[PET-OMAD-S (machine-learned potential)] BiSb (space group F-43m): E_f = 0.33 eV atom⁻¹